Calculations on Ia-3 In2O3(110) on F-43m BeS(110) with r2SCAN+rVV10 with HSE06 band edges yield a valence-band edge of In2O3 above that of BeS of -2.17 eV and a conduction-band edge of In2O3 above that of BeS of -3.65 eV.
Calculations on the interface of germanium with Zn0.8125Mg0.1875S0.875Te0.125 on GaAs(110) with HSE06 + SOC yield a valence-band edge of Ge above that of Zn0.8125Mg0.1875S0.875Te0.125 of 1.684 eV, a computed Eg(Ge) of 0.711 eV and a computed Eg(Zn0.8125Mg0.1875S0.875Te0.125) of 2.463 eV.
With r2SCAN with hybrid band edges, we obtain for a film of a-Hf0.6Ta0.4O1.34N0.57 on silicon (remark: a learned potential made the glass; this method failed its lab check) a ΔEc (Hf0.6Ta0.4O1.34N0.57 relative to Si) of 0.429 eV and a ΔEv (hole barrier) of 2.562 eV.
Calculations on (11-20)-oriented Sc3Si5 contact on (001)-oriented silicon, with aluminum substituted for silicon at the interface (1.12×10¹⁴ per cm²) with DFT-r2SCAN (remark: a nearly equal site gives another shift; an idealized interface; this method failed its lab check) yield a dopant-induced shift of the electron Schottky barrier of 0.13 eV.
With r2SCAN with hybrid band edges, we obtain for amorphous Hf0.6Ti0.4O1.45N0.36 on GaN (remark: a learned potential made the glass) a ΔEv (hole barrier) of 0.17 eV.
With r2SCAN+rVV10, we obtain for P-4m2 Ga2AsP(100) [zincblende (110)] on I-42d ZnSiAs2(110) an interfacial work of separation of 1.93 J/m2, a min. cross-interface atomic distance of 2.29 Å and an interface dipole Δ of -0.03 eV.
With r2SCAN+rVV10, we obtain for silver(111) deposited on sodium chloride (110) a film–substrate separation of 2.85 Å.
Calculations on R-3m Ba3Nb2O8(0001) on Fm-3m germanium telluride (100) with r2SCAN+rVV10 with HSE06 band edges yield a valence-band edge of Ba3Nb2O8 above that of GeTe of -1.81 eV and a conduction-band edge of Ba3Nb2O8 above that of GeTe of 4.09 eV.
Calculations on crystalline Os on amorphous HfSiO4 with 4.5 O/nm² between them with DFT-r2SCAN (remark: a learned potential made the glass; this method failed its lab check) yield a WF_eff of 5.401 eV.
With r2SCAN with HSE06 band edges, we obtain for the ErAu/Ga2AsSb(001) interface (remark: this method failed its lab check; 4f levels left out) an electron Schottky barrier of -0.12 eV and a hole Schottky barrier of 0.53 eV.
With r2SCAN+rVV10, we obtain for tin(100) deposited on gallium nitride (10−10) (remark: this method failed its lab check) an interfacial work of separation of 1.18 J/m2, a work of adhesion Wad (at most 2γ_metal) of 1.18 J/m2 and an equilibrium contact angle of 11 deg.
With DFT-r2SCAN, we obtain for Pt2Si on Si(001) an interfacial energy γ of 0.64 J/m2.
Calculations on a crystalline IrW electrode on a-HfO2, with 7 interfacial O atoms per nm² with r2SCAN with HSE06 band edges (remark: a learned potential made the glass; doubtful) yield a hole Schottky barrier of 2.596 eV.
Calculations on Fd-3m YPt2(100) on top of P42/mbc palladium(II) selenide (001) with r2SCAN+rVV10 (remark: this method failed a lab check: work of separation) yield an interfacial work of separation of 2.76 J/m2.
Calculations on P-1 HfZrO4(001) on Im-3m Fe(110) with r2SCAN+rVV10 (remark: an idealized interface; this method failed its lab check) yield a high-frequency (clamped-ion) inverse interface capacitance of -1.0 m²/F and a ΔEOT in the optical (ion-clamped) limit of -0.4 Å.
With HSE06 + SOC, we obtain for MgSe/Cd0.75Mg0.25S0.5625Se0.4375 on MgS0.5625Te0.4375(001) a conduction-band edge of Cd0.75Mg0.25S0.5625Se0.4375 above that of MgSe of -0.968 eV, a valence-band edge of MgSe above that of Cd0.75Mg0.25S0.5625Se0.4375 of -0.360 eV, a computed Eg(MgSe) of 3.466 eV and a computed Eg(Cd0.75Mg0.25S0.5625Se0.4375) of 2.138 eV.
With r2SCAN+rVV10, we obtain for Cmcm yttrium monosilicide (001) on top of Pnma calcium titanate (010) (remark: this method failed a lab check: work of separation) an interfacial work of separation of 1.60 J/m2.
Calculations on Pm-3m MgPd(100) on top of Fd-3m lutetium titanate (100) with r2SCAN+rVV10 (remark: this method failed a lab check: work of separation) yield an interfacial work of separation of 1.41 J/m2.
With r2SCAN with HSE06 band edges, we obtain for the tantalum nitride/AlGaAs2(001) interface (remark: this method failed a lab check: a barrier's change between two contacts on one III–V crystal; this method failed a lab check: a barrier's change between two nitrides or other such compounds on Si or Ge) an electron Schottky barrier of 1.24 eV and a hole Schottky barrier of 0.49 eV.
With DFT-r2SCAN, we obtain for the TiZn3/β-Ga2O3(100) interface an interfacial energy γ of -1.89 J/m2.
Calculations on P-4m2 AlGaAs2(100) [zincblende (110)] on Fm-3m Mg2Ge(111) with r2SCAN+rVV10 with HSE06 band edges yield a valence-band edge of AlGaAs2 above that of Mg2Ge of -0.50 eV and a conduction-band edge of AlGaAs2 above that of Mg2Ge of 0.82 eV.
With HSE06 + SOC, we obtain for the interface of zinc selenide with ZnS1−xSex (x = 0.6875) on GaAs(001) a conduction-band edge of ZnS0.3125Se0.6875 above that of ZnSe of 0.034 eV, a valence-band edge of ZnSe above that of ZnS0.3125Se0.6875 of 0.103 eV, a computed Eg(ZnSe) of 2.318 eV and a computed Eg(ZnS0.3125Se0.6875) of 2.455 eV.
Calculations on scandium trialuminide (111) deposited on C54-type titanium disilicide (111) with r2SCAN+rVV10 yield an interfacial work of separation of 1.96 J/m2, a work of adhesion Wad (at most 2γ_metal) of 1.96 J/m2, an equilibrium contact angle of 72 deg and a film–substrate separation of 1.86 Å.
With r2SCAN+rVV10, we obtain for P-3m1 Sb2Te(0001) on top of Fm-3m cobalt disilicide (111) an interfacial work of separation of 0.88 J/m2, a smallest cross-interface atomic separation of 2.58 Å and a Φ(Sb2Te) − Φ(CoSi2) of -0.83 eV.